r2SCAN predicts that cubic CuIrTi2 (space group Fm-3m) has an electronic density of states at the Fermi level N(EF) of 0.95 per eV per atom.

r²SCAN+U predicts that monoclinic Cu3Bi2O8 (space group P2_1/c) has an electronic density of states at the Fermi level N(EF) of 0.34 per eV per atom.

r2SCAN gives ScMnCoSi2 (space group I-4m2) an electronic density of states at the Fermi level N(EF) of 0.40 per eV per atom.

r2SCAN gives orthorhombic RuScB4 (space group Pbam) an electronic density of states at the Fermi level N(EF) of 0.16 per eV per atom.

r2SCAN predicts that trigonal Pd2MgLaGe2 (space group P-3m1) has an electronic density of states at the Fermi level N(EF) of 0.50 per eV per atom.

r2SCAN predicts that tetragonal NiWHf2 (space group P4/mmm) has an electronic density of states at the Fermi level N(EF) of 0.78 per eV per atom.

r2SCAN gives monoclinic AuCaSi (space group C2/m) an electronic density of states at the Fermi level N(EF) of 0.34 per eV per atom.

r2SCAN predicts that Au8Zn (space group I4/mmm) has an electronic density of states at the Fermi level N(EF) of 0.31 per eV per atom.

r2SCAN predicts that tetragonal NiSrGe3 (space group I4mm) has an electronic density of states at the Fermi level N(EF) of 0.34 per eV per atom.

r2SCAN predicts that MgZrCu3 (space group Cmcm) has an electronic density of states at the Fermi level N(EF) of 0.54 per eV per atom.

r2SCAN gives orthorhombic Pt5Zr (space group Cmmm) an electronic density of states at the Fermi level N(EF) of 0.65 per eV per atom.

r2SCAN gives Sc6Rh5 (space group Immm) an electronic density of states at the Fermi level N(EF) of 0.48 per eV per atom.

r²SCAN+rVV10 gives Ta2S8At (space group I422) an electronic density of states at the Fermi level N(EF) of 0.12 per eV per atom.

r2SCAN gives rhombohedral Sc8Ge3PSe4 (space group R-3m) an electronic density of states at the Fermi level N(EF) of 0.19 per eV per atom.

r2SCAN predicts that tetragonal RuW2B2 (space group P4/mnc) has an electronic density of states at the Fermi level N(EF) of 0.27 per eV per atom.

r²SCAN+rVV10 predicts that tetragonal Bi2AgCa (space group P4/mmm) has an electronic density of states at the Fermi level N(EF) of 0.39 per eV per atom.

r2SCAN predicts that orthorhombic Fe6TiSi5 (space group Immm) has an electronic density of states at the Fermi level N(EF) of 0.040 per eV per atom.

r2SCAN predicts that orthorhombic Ga3AgBa4 (space group Pmm2) has an electronic density of states at the Fermi level N(EF) of 0.91 per eV per atom.

r2SCAN predicts that tetragonal PdO (space group P4_2/mmc) has an electronic density of states at the Fermi level N(EF) of 0.19 per eV per atom.

r2SCAN gives orthorhombic FeZr4N2 (space group Cmcm) an electronic density of states at the Fermi level N(EF) of 0.42 per eV per atom.

r2SCAN gives tetragonal ZnPd3Ti2 (space group P4mm) an electronic density of states at the Fermi level N(EF) of 0.56 per eV per atom.

r²SCAN+rVV10 predicts that monoclinic TiBeKTe3 (space group P2_1/m) has an electronic density of states at the Fermi level N(EF) of 0.12 per eV per atom.

r2SCAN gives rhombohedral Al2Zn15Ca2 (space group R-3m) an electronic density of states at the Fermi level N(EF) of 0.22 per eV per atom.

r²SCAN+rVV10 gives Y8CuTe4Se3 (space group R-3m) an electronic density of states at the Fermi level N(EF) of 0.55 per eV per atom.